Mg3Hf2TiPd6 in Cmmm was studied in DFT (PBEsol), where its D(E) averaged from about 0.4 eV below to about 0.4 eV above E$_F$ equals 0.750 states/eV per atom and its highest phonon frequency at q = 0 for the cell used in the calculation equals 262.3 1/cm. Within MACE-MPA-0 (machine-learned potential), $\mathrm{Va_{O}}^{0}$ (site 1 of 6) in Nb1 O5 Ta1 in C2, no. 5 (28-atom simulation cell, with respect to the elemental phases) is found to have an E$_f$ of 4.99 eV. A (010)-oriented surface of Bi2 Cl2 Mg1 Mn1 S4 in C2/m, no. 12 (5.7 Å thick layer) was studied in hybrid DFT (HSE06) (remark: not the ground state), where its highest spin moment of any atom equals 4.562 μ_B. Within PET-OMat-S (machine-learned potential), Li4Ba2SrCaBi4 in C2/m is found to have a heat of formation of -0.81 eV/atom.